Q: What does r2SCAN give for a neutral v(Al) center (next to 4 As) in In3Al3P2As4 in C222, No. 21 (pure-element reservoirs, 24-atom supercell)?
A: The defect formation energy is 4.36 eV.

Task: estimate the PET-OMAD-S (machine-learned potential) result for a neutral Al-on-Ti antisite in TiCu2Al in P2/m (36-atom cell, from the pure elements).
Answer: defect formation energy -0.48 eV

Q: What does r2SCAN give for a neutral S-on-Re antisite (site 1 of 2) in Mo3Re2S7Te3 in Cm (30-atom cell, from the pure elements) (remark: doubtful: it includes the strain energy of another functional's geometry)?
A: The defect formation energy is 2.69 eV.

Q: What does HSE06 give for a neutral Ni vacancy in Sr2NiGe2 in C2/m (30-atom cell, from the pure elements) (remark: doubtful: it includes the strain energy of another functional's geometry)?
A: The defect formation energy is 1.10 eV.

Q: What does PBEsol give for a neutral Co vacancy (site 1 of 4) in NbMoCo8Al2 in P3m1 (36-atom cell, from the pure elements) (remark: doubtful)?
A: The defect formation energy is 1.45 eV.

Task: estimate the HSE06 result for a neutral v(Ca) center (next to 12 Ca) in Ca4La in R-3m, No. 166 (supercell of 35 atoms, under calcium-rich conditions) (remark: doubtful: it includes the strain energy of another functional's geometry).
Answer: defect formation energy 1.05 eV

Task: estimate the r²SCAN+rVV10 result for a neutral v(Pd) center (next to 12 Pd) in FePd7 in Fm-3m, No. 225 (supercell of 32 atoms, under iron-rich conditions).
Answer: defect formation energy 1.49 eV

Q: What does HSE06 give for a neutral Ag-on-In antisite (10-fold site) in SrAg4In8 in C2/m (26-atom cell, from the pure elements) (remark: doubtful: it includes the strain energy of another functional's geometry)?
A: The defect formation energy is -0.37 eV.

Q: What does mBEEF give for a neutral F(i) center in Si9C in I-4, No. 82 (supercell of 30 atoms, under silicon-rich conditions) (remark: doubtful: it includes the strain energy of another functional's geometry)?
A: The defect formation energy is -1.45 eV.

Q: What does LDA give for a neutral v(Si) center (site 1 of 9) in Ge7Si9 in Cm, No. 8 (supercell of 48 atoms, under silicon-rich conditions) (remark: doubtful: it includes the strain energy of another functional's geometry)?
A: The defect formation energy is 3.15 eV.

Task: estimate the optPBE-vdW result for a neutral v(Pd) center (site 1 of 2) in Pd3NiS4 in P4_2/m, No. 84 (pure-element reservoirs, 32-atom supercell) (remark: doubtful: it includes the strain energy of another functional's geometry).
Answer: defect formation energy 2.05 eV

Task: estimate the PBEsol result for a neutral P(Al) center (site 4 of 4) in In2Al4P5Sb in Cm, No. 8 (pure-element reservoirs, 36-atom supercell).
Answer: defect formation energy 2.69 eV

Q: What does r2SCAN give for a neutral v(Ga) center (site 2 of 3) in La2PdNi3Ga4 in P-4m2, No. 115 (pure-element reservoirs, 30-atom supercell)?
A: The defect formation energy is 2.22 eV.

Task: estimate the MACE-MPA-0 (machine-learned potential) result for a neutral Mg(Sr) center (next to 7 Zn) in Sr4MgZn3 in Pmm2, No. 25 (pure-element reservoirs, 32-atom supercell) (remark: doubtful: it relaxed to a cell whose proportions differ from the given one's by over 8%).
Answer: defect formation energy 0.54 eV

Q: What does PET-OMAD-S (machine-learned potential) give for a neutral La vacancy in LaRu2Ga3 in P6/mmm (36-atom cell, from the pure elements)?
A: The defect formation energy is 2.88 eV.

Q: What does HSE06 give for a neutral Ge(i) center in NaGeBiTe3 in P3m1, No. 156 (pure-element reservoirs, 24-atom supercell) (remark: doubtful: it includes the strain energy of another functional's geometry)?
A: The defect formation energy is 2.80 eV.

Task: estimate the r²SCAN+rVV10+SOC result for a neutral Ar interstitial in Sc8SnSb5 in I-4 (28-atom cell, from the pure elements) (remark: doubtful: it includes the strain energy of another functional's geometry).
Answer: defect formation energy 5.56 eV

Task: estimate the HSE06 result for a neutral C vacancy (4-fold site) in GeSi4C4Sn in Cm (30-atom cell, from the pure elements) (remark: doubtful: it includes the strain energy of another functional's geometry).
Answer: defect formation energy 3.75 eV

Q: What does PBEsol give for a neutral v(Se) center (2-fold site) in GaSeS in P1, No. 1 (pure-element reservoirs, 36-atom supercell)?
A: The defect formation energy is 0.60 eV.

Task: estimate the r2SCAN result for a neutral Mg(Ir) center in MgYIr4 in F-43m, No. 216 (pure-element reservoirs, 24-atom supercell).
Answer: defect formation energy 0.02 eV

Task: estimate the SevenNet-0 (machine-learned potential) result for a neutral La vacancy (next to 3 As, 1 S and 2 Te) in La4As2TeS in Imma (32-atom cell, from the pure elements).
Answer: defect formation energy 2.50 eV

Q: What does MS1 give for a neutral O interstitial in Y3PtAl3Ge2 in P-62m (27-atom cell, from the pure elements) (remark: doubtful: it includes the strain energy of another functional's geometry)?
A: The defect formation energy is -2.98 eV.

Task: estimate the r²SCAN+D3(BJ)-ATM result for a neutral v(Zr) center in ZrTiSi2Se2 in P4mm, No. 99 (pure-element reservoirs, 48-atom supercell).
Answer: defect formation energy 5.03 eV

Task: estimate the PBEsol result for a neutral Te(Se) center (site 1 of 3) in Pb6SSe3Te2 in P4mm, No. 99 (pure-element reservoirs, 24-atom supercell).
Answer: defect formation energy 0.39 eV

Q: What does PBEsol give for a neutral Cu(Sb) center (next to 1 Cu, 1 Fe and 2 Sb) in Fe3CuSb12 in R-3, No. 148 (pure-element reservoirs, 32-atom supercell)?
A: The defect formation energy is 2.12 eV.

Task: estimate the LDA result for a neutral v(P) center in Bi3PS3 in P2_1/m, No. 11 (pure-element reservoirs, 28-atom supercell) (remark: doubtful: it includes the strain energy of another functional's geometry).
Answer: defect formation energy 1.28 eV

Q: What does HSE06 give for a neutral Ge vacancy (site 2 of 2) in Mo12PtGe3 in Pmmm (32-atom cell, from the pure elements) (remark: doubtful: it includes the strain energy of another functional's geometry)?
A: The defect formation energy is 3.83 eV.

Task: estimate the HSE06 result for a neutral v(C) center (site 2 of 3) in Ge7Si2C3 in Cm, No. 8 (pure-element reservoirs, 36-atom supercell) (remark: doubtful: it includes the strain energy of another functional's geometry).
Answer: defect formation energy 1.25 eV

Task: estimate the MS-PBEl result for a neutral C interstitial in Mg2YAg in F-43m (32-atom cell, from the pure elements) (remark: doubtful: it includes the strain energy of another functional's geometry).
Answer: defect formation energy 1.19 eV

Q: What does PET-OMat-S (machine-learned potential) give for a neutral v(Mn) center (site 1 of 2) in YMn2Si in R3m, No. 160 (pure-element reservoirs, 32-atom supercell)?
A: The defect formation energy is 1.36 eV.

Task: estimate the SevenNet-l3i5 (machine-learned potential) result for a neutral v(P) center (site 3 of 3) in TaNb7As3P5 in C2, No. 5 (pure-element reservoirs, 32-atom supercell).
Answer: defect formation energy 3.51 eV

Task: estimate the r2SCAN result for a neutral O(i) center in V2W3N5 in Cm, No. 8 (pure-element reservoirs, 30-atom supercell) (remark: doubtful).
Answer: defect formation energy 4.91 eV